Simulation summary

HfGeO4 (R-3m)
functional: SCAN
effective mass of electrons: 0.68 m_e

Ba₄InNbO₈ (C2/m)
functional: WC
calculated Eg^dir: 2.927 eV

CaSnO2, sheet, +1.6% biaxial strain in its plane
functional: PET-OMat-S+D3(BJ) (machine-learned potential)
ΔE vs. the undeformed cell: 3.109 meV per atom
average in-plane stress σ2D (+ tensile, − compressive): 0.758 N/m

K₂PdC₂ (P3̄m1), using the Rb₂PdC₂ cell parameters
functional: rSCAN
effective mass of electrons: 0.39 m_e